Computed values

compound & space group & theory & result \\
\hline
K2PbO3 & Cmc21 & DFT (r2SCAN) & electronic contribution to the dielectric constant 3.43; lattice contribution to the permittivity ε_latt 5.09; real part of the refractive index 1.85; birefringence 0.275; normal-incidence reflectance below the band gap 0.089; electronic polarizability 11.9 Å³ per formula unit \\
RbAuS & Cmcm & hybrid DFT (HSE06) & electronic contribution to the dielectric constant 4.14; real part of the refractive index 2.04; birefringence 0.450; normal-incidence reflectance below the band gap 0.116; electronic polarizability 10.6 Å³ per formula unit \\
NaInP2O7 & P21/c & hybrid DFT (HSE06) & electronic contribution to the dielectric constant 2.55; real part of the refractive index 1.60; birefringence 0.023; normal-incidence reflectance below the band gap 0.053; electronic polarizability 11.4 Å³ per formula unit \\
Sr3MnSi2O8 & P-3m1 & hybrid DFT (HSE06) & electronic contribution to the dielectric constant 3.10; real part of the refractive index 1.76; birefringence 0.046; normal-incidence reflectance below the band gap 0.076; electronic polarizability 18.1 Å³ per formula unit \\
zirconium diselenide & P63mc & r2SCAN and r2SCAN+rVV10 & electronic contribution to the dielectric constant 10.2; lattice contribution to the permittivity ε_latt 28.3; real part of the refractive index 3.20; birefringence 1.131; normal-incidence reflectance below the band gap 0.274; electronic polarizability 14.1 Å³ per formula unit \\
Mn2ZrF8·6H2O & C2/c & r2SCAN+U+rVV10 and HSE06 & electronic contribution to the dielectric constant 2.25; lattice contribution to the permittivity ε_latt 4.16; real part of the refractive index 1.50; birefringence 0.017; normal-incidence reflectance below the band gap 0.040; electronic polarizability 18.3 Å³ per formula unit \\
Sr7CaPd2O12 & R32 & hybrid DFT (HSE06) & electronic contribution to the dielectric constant 4.25; real part of the refractive index 2.06; birefringence 0.060; normal-incidence reflectance below the band gap 0.120; electronic polarizability 39.6 Å³ per formula unit \\
BaCa2As2 & P-3m1 & r2SCAN and r2SCAN+rVV10 & electronic contribution to the dielectric constant 6.46; lattice contribution to the permittivity ε_latt 6.99; real part of the refractive index 2.54; birefringence 0.053; normal-incidence reflectance below the band gap 0.190; electronic polarizability 25.0 Å³ per formula unit \\
CsErS2 & P63/mmc & hybrid DFT (HSE06) & electronic contribution to the dielectric constant 4.54; real part of the refractive index 2.13; birefringence 0.093; normal-incidence reflectance below the band gap 0.130; electronic polarizability 14.4 Å³ per formula unit \\
SrCa4Te5 & I4/mmm & hybrid DFT (HSE06) & electronic contribution to the dielectric constant 5.68; real part of the refractive index 2.38; birefringence 0.000; normal-incidence reflectance below the band gap 0.167; electronic polarizability 48.1 Å³ per formula unit \\
SrLa2Cr2O7 & I4/mmm & r2SCAN+U and HSE06 & electronic contribution to the dielectric constant 4.60; lattice contribution to the permittivity ε_latt 17.2; real part of the refractive index 2.15; birefringence 0.037; normal-incidence reflectance below the band gap 0.133; electronic polarizability 19.9 Å³ per formula unit \\
Cs6OCl4 & R-3c & hybrid DFT (HSE06) & electronic contribution to the dielectric constant 2.62; real part of the refractive index 1.62; birefringence 0.001; normal-incidence reflectance below the band gap 0.056; electronic polarizability 34.4 Å³ per formula unit \\